Computed values

- Cu substituted for Si at the (211) twin boundary of C11b-type MoSi2, one solute per 0.85 nm² of boundary area: DFT-r2SCAN (remark: not checked against measurements) free-surface segregation energy from a substitutional site in bulk MoSi2 (negative if bound) (solute at its most stable site on either fracture surface) -0.41 eV